Task: estimate the DFT-HSE06 result for a C vacancy near the interface of SiO2 on 4H-SiC(11-20) (in 4H-SiC, 2.2 Å from interface 2, site coordinated by 4 Si) (remark: one site in one model; a metastable level; the defect moves or rebonds away from this site; a charge may be bound only by the small cell; this method missed its lab check; includes rebonding).
Answer: ε_vert(-2 → -1) − E_VBM of 4H-SiC 2.57 eV, relaxation energy after the vertical transition from charge -2 to -1 0.51 eV and configuration coordinate displacement ΔQ for the -1/-2 transition 14.5 amu^½ Å

Task: estimate the DFT-HSE06 result for an O vacancy near where Al2O3 meets the (0001) face of 4H-SiC (4H-SiC(0001)/a-Al2O3, Si face, interface 1, 4.8 Å into a-Al2O3, site coordinated by 4 Al) (remark: one site in one model; a metastable level; a lower structure may be missing; this method missed its lab check).
Answer: ε_vert(+1 → +2) − E_VBM of 4H-SiC -0.02 eV, relaxation energy after the vertical transition from charge +1 to +2 1.85 eV and configuration coordinate displacement ΔQ for the +2/+1 transition 2.9 amu^½ Å